{"formula": "CuAuSe", "sg": "I4₁/a", "xc": "r2SCAN+rVV10", "atomic volume [Å³ per atom]": 37.0}
{"formula": "TiMnH(110) surface", "sg": "P4/nmm", "xc": "r2SCAN", "workfunction [eV]": 4.24}
{"formula": "ScCr₂As₂", "sg": "Pnma", "xc": "r2SCAN+rVV10", "volumetric mass density [g/cm3]": 5.66, "energy relative to the most stable decomposition products [meV atom⁻¹]": 133, "cohesive energy [eV atom⁻¹]": 4.24, "total density of states (TDOS) at EF [per eV per atom]": 0.17}
{"formula": "Ag4WTe4", "sg": "P-43m", "xc": "r2SCAN+rVV10", "largest atom-resolved magnetic moment [μB]": 1.43, "magnetization [T]": 0.09, "absolute value of the spin polarization at EF [%]": 100, "E(lowest non-FM order) − E(FM) [meV per magnetic atom]": 49}
{"formula": "Zr₇C₂", "sg": "P3", "xc": "r2SCAN", "net magnetic moment μ [μB per atom]": 0.00}
{"formula": "Ag₂TaXeF₁₁", "sg": "C2/c", "xc": "r2SCAN+rVV10", "net magnetic moment μ [μB per atom]": 0.00}
{"formula": "Cr₄Ti₅Si₃O₂₀", "sg": "C2", "xc": "r2SCAN+U", "bulk modulus [GPa]": 162}
{"formula": "InTaF8", "sg": "Fmm2", "xc": "r2SCAN+rVV10", "volumetric mass density [g/cm3]": 6.08, "energy relative to the most stable decomposition products [meV atom⁻¹]": -7, "cohesive energy [eV atom⁻¹]": 5.04}
{"formula": "Sr₄ON₂", "sg": "Cmc2₁", "xc": "r2SCAN+rVV10", "net magnetic moment μ [μB per atom]": 0.00}
{"formula": "KCaLaGd₂Y₂O₅Cl₆", "sg": "Cm", "xc": "r2SCAN", "spin-spiral energy gain over the lowest collinear state [meV per magnetic atom]": 1.5, "spin-spiral rotation angle per unit length [° per nm]": 324, "spin-spiral period [Å]": 11, "angular deviation δθ from collinearity for the nearest twisted spin pair in the magnetic spiral [degrees]": 63}
{"formula": "Mg₃MoN₄(111) surface", "sg": "Fmm2", "xc": "r2SCAN", "surface energy σ [J m⁻²]": 1.32}
{"formula": "CuNbO₄", "sg": "P2/c", "xc": "r2SCAN", "calculated bandgap [eV]": 0.50}